Calculations on orthorhombic LiNi4Zn3 (space group Pmmm) with r2SCAN yield a density of 8.01 g/cm³, an energy above competing phases of 26 meV/atom, a cohesive energy of 3.24 eV/atom and a states at Fermi level of 0.29 per eV per atom.
With PBE0, we obtain for monoclinic NaBa17Ca9O27 (space group Cm) a density of 5.28 g/cm³ and an energy above competing phases of 109 meV/atom.
Calculations on monoclinic Li3CoMn2O6 (space group C2) with r2SCAN yield a density of 4.50 g/cm³, an energy above competing phases of 43 meV/atom and a cohesive energy of 4.76 eV/atom.
Calculations on monoclinic V6SiC3 (space group P21/m) with r2SCAN yield a density of 5.68 g/cm³, an energy above competing phases of 91 meV/atom, a cohesive energy of 6.10 eV/atom and a states at Fermi level of 0.54 per eV per atom.
Calculations on cubic BaSrInSbO6 (space group F-43m) with r2SCAN+rVV10 yield a density of 6.73 g/cm³, an energy above competing phases of 25 meV/atom and a cohesive energy of 5.14 eV/atom.
With r2SCAN, we obtain for triclinic Pb15Zr16VO48 (space group P1) a density of 7.69 g/cm³ and a cohesive energy of 6.14 eV/atom.
Calculations on tetragonal TcCuAl2 (space group P4/mmm) with r2SCAN yield a density of 6.73 g/cm³, an energy above competing phases of -12 meV/atom, a cohesive energy of 4.76 eV/atom and a states at Fermi level of 0.30 per eV per atom.
Calculations on tetragonal Ca2Ni4Ge3P (space group P4mm) with r2SCAN yield a density of 5.93 g/cm³, an energy above competing phases of 1 meV/atom, a cohesive energy of 4.43 eV/atom and a states at Fermi level of 0.57 per eV per atom.
Calculations on Sn2Te5 (space group C2/m) with r2SCAN yield a density of 5.64 g/cm³, an energy above competing phases of 59 meV/atom and a cohesive energy of 2.64 eV/atom.
Calculations on Sr3Fe3TaSi2O14 (space group P321) with r2SCAN yield a density of 4.80 g/cm³, an energy above competing phases of 14 meV/atom and a cohesive energy of 6.08 eV/atom.
Calculations on Cu6InGe (space group Pmm2) with r2SCAN+rVV10 yield a density of 9.13 g/cm³, an energy above competing phases of 22 meV/atom, a cohesive energy of 3.93 eV/atom and a states at Fermi level of 0.29 per eV per atom.
Calculations on orthorhombic Sr2La2O5 (space group Cmcm) with r2SCAN yield a density of 5.62 g/cm³, an energy above competing phases of 57 meV/atom and a cohesive energy of 6.16 eV/atom.
With r2SCAN+rVV10, we obtain for wurtzite-stannite Cu2CdGeS4 (space group Pmn21) a density of 4.68 g/cm³, an energy above competing phases of -4 meV/atom and a cohesive energy of 3.76 eV/atom. As measured, Cu2CdGeS4 (Pmn21) has a density of 4.6 g/cm³ (orthorhombic, from X-ray cell).
With r2SCAN, we obtain for cubic Sr6TaO8 (space group Fm-3m) a density of 5.24 g/cm³, an energy above competing phases of 63 meV/atom, a cohesive energy of 5.76 eV/atom and a states at Fermi level of 0.11 per eV per atom.
With r2SCAN, we obtain for orthorhombic SrZn (space group Pnma) a density of 4.04 g/cm³, an energy above competing phases of -12 meV/atom and a cohesive energy of 1.83 eV/atom.
Calculations on tetragonal Mg3Ni4Si4N3 (space group I4/mmm) with r2SCAN yield a density of 4.42 g/cm³, an energy above competing phases of 297 meV/atom, a cohesive energy of 4.63 eV/atom and a states at Fermi level of 0.19 per eV per atom.